Q: What does r²SCAN+rVV10 give for In8SSe6W (space group P3m1, trigonal) (at 0.5 GPa)?
A: The change in volume is -1.484 %.

Task: estimate the PBEsol result for Ge3Ni5 (space group C2/c, monoclinic).
Answer: shortest distance from Ge to its first shell of neighbours 2.331 Å and longest distance from Ge to its first shell of neighbours 2.704 Å

Task: estimate the r²SCAN+rVV10 result for D03 Fe3Ga (space group Fm-3m) (remark: doubtful: it includes the strain energy of another functional's geometry).
Answer: energy of formation -0.07 eV per atom

Task: estimate the PBE result for Al2LaO6Y (space group P-3m1, trigonal).
Answer: hole mass (harmonic mean over directions) 1.744 m_e

Q: What does TPSS give for MnPd (space group P-6m2, hexagonal) (remark: not the ground state)?
A: The net moment is 2.19 μB per atom.

Q: What does HSE06@PBE give for F5Nb (space group I4/m, tetragonal) (on the lattice of BiF5)?
A: The calculated band gap is 7.14 eV.

Task: estimate the PBE+U result for AgMnO4P (space group P-1, triclinic).
Answer: largest spin moment on one atom 4.640 μB

Q: What does PBE give for GePt2Si (space group P21, monoclinic)?
A: The density of states within about 0.2 eV of the Fermi level is 0.229 states/eV per atom.

Task: estimate the revTPSS result for CdMnTe2 (space group Pmmm, orthorhombic).
Answer: largest spin moment on one atom 4.152 μB

Task: estimate the PBEsol result for BaC2Cl2N2S2Sn (space group Pm, monoclinic) (-1.6% biaxial strain in the (001) plane).
Answer: longest distance from Sn to its first shell of neighbours 2.939 Å and strain normal to the (001) plane 2.794 %

Task: estimate the PBEsol result for CrO12W3 (space group P4/mmm, tetragonal).
Answer: density 6.198 g/cm³, mean distance to the nearest neighbour 1.865 Å, lattice constant a 7.515 Å, lattice constant c 3.774 Å and mean distance from the Cr site to its 6 nearest neighbours 1.848 Å

Task: estimate the LDA result for BiSbSe2Te (space group R3m, rhombohedral).
Answer: elastic constant C33 60.76 GPa, elastic constant C44 39.62 GPa and Poisson's ratio (Hill average) 0.247